Calculated properties

1. hexagonal Be7B2C3 (P63mc): r2SCANh calculated smallest direct band-gap energy Eg,dir 1.61 eV, mass density 2.41 g/cm3
2. triclinic In3C2 (P-1): r2SCAN total density of states (TDOS) at EF 0.267 per eV per atom
3. monoclinic TiGaSc2O5 (Pm): r2SCAN+U formation energy -3.12 eV atom⁻¹
4. tetragonal phosphonium bromide (PH4Br) (P4/nmm): the RPA on formation and cohesion (on r2SCAN's orbitals) cohesive energy in the random-phase approximation 2.51 eV atom⁻¹, RPA-calculated E_form -0.21 eV atom⁻¹ [measured: formation enthalpy = -128 kJ/mol]
5. hexagonal Ir3FeU2 (P63/mmc): r2SCAN net magnetic moment μ 0.18 μB/atom
6. tetragonal chromium(III) tantalate (CrTaO4) (I41md): r2SCAN+U maximum local moment m_max 2.44 Bohr magnetons, saturation magnetic polarisation Js 0.00 T, min(E_non-FM) − EFM -0.7 meV per magnetic atom
7. NiIn2Sb3 (Cmc21): r2SCAN+rVV10 formation energy -0.17 eV atom⁻¹
8. tetragonal AlN2O6F (P4bm): r2SCAN+rVV10 formation energy -1.25 eV atom⁻¹
9. orthorhombic NbRhSrKO6 (Fdd2): r2SCAN maximum local moment m_max 0.49 Bohr magnetons, saturation magnetic polarisation Js 0.09 T, unsigned degree of spin polarisation at EF 100 %, min(E_non-FM) − EFM 22 meV per magnetic atom
10. spinel Sc2MnSe4: r2SCAN+rVV10 calculated smallest direct band-gap energy Eg,dir 1.25 eV
11. tetragonal Ga5ScAs (I-4m2): r2SCAN mass density 5.78 g/cm3, formation energy with respect to competing phases 121 meV atom⁻¹, cohesive energy of the solid 3.35 eV atom⁻¹, total density of states (TDOS) at EF 0.26 per eV per atom
12. MgBe3O4 (Pna21): HSE06 calculated band gap Eg 7.69 eV
13. rhombohedral In2Fe4NaSbO12 (R3): r2SCAN+U formation energy -1.74 eV atom⁻¹
14. tetragonal SnCa2S4 (I-42d): r2SCAN+rVV10 shear modulus 18 GPa, elastic modulus 48 GPa
15. monoclinic Bi2Ba4O9 (P21/c): r2SCAN (remark: the crystal is unstable) O2 release energy 1.62 eV per molecule
16. tetragonal GeMoO5 (P4/n), spin-unpolarized: r2SCAN+rVV10 formation energy -1.89 eV atom⁻¹